Calculations on Zr3Ru5B2 (P4/mbm) with DFT (r2SCAN) yield a mean Zr Bader volume of 12.6 Å^3, a mean Ru Bader volume of 17.5 Å^3 and a mean B Bader volume of 8.0 Å^3.

Calculations on LaNi3Cu2 (Cmmm) with DFT (r2SCAN) yield a mean La Bader volume of 19.8 Å^3, a mean Ni Bader volume of 13.2 Å^3 and a mean Cu Bader volume of 13.6 Å^3.